DFT results

DD-PBE0 predicts that Br3Cd (space group C2) has a calculated lowest direct band-gap energy E_dir of 4.612 eV.
HSE06 gives SrCaPd2Si2 (space group P4mm) a calculated energy band gap of 0.00 eV.
optB86b-vdW gives Cu3NiSc4 (space group P4/mmm) a calculated energy band gap of 0.00 eV.
r2SCAN predicts that GeSnO4 (space group P21/c) has a ⟨d⟩ from the Sn site to its 6 NNs of 2.047 angstrom.